compound & space group & theory & mean atomic volume [Å³/atom] \\
\hline
CsNa2Au3S3 & Pmma & r2SCAN+rVV10 & 26 \\
Ca$_{2}$MnTaO$_{6}$ & P2$_{1}$/m & r2SCAN+U & 12 \\